{"formula": "intermetallic SrNiZn₂", "sg": "R3m", "xc": "rev-vdW-DF2+SOC", "density of states within about 0.2 eV of the Fermi energy [states/eV per atom]": 0.557}